SrMg₂Te₃ (P3̄m1); HSE; mean atomic volume 29.5 Å³/atom